Computed values

amorphous SiO2 with 4.1 OH per nm², WF6 adsorbed on a full inhibitor layer of bis(dimethylamino)dimethylsilane (bound by SiMe2(NMe2)2 + H* → SiC4H12N* + C2H7N; 2.1 per nm²), less one molecule per cell,, 1.45 nm² cell, gas at 10 Pa by transition-state theory on rev-vdW-DF2//r2SCAN+rVV10 (remark: not checked against measurements; one patch of a glass that a learned potential made; the reference layer relaxed to a lower form; the slab has a lower form; with estimated vibrations) => log10 θeq of the intact molecule at 400 °C, neglecting reactions -10.1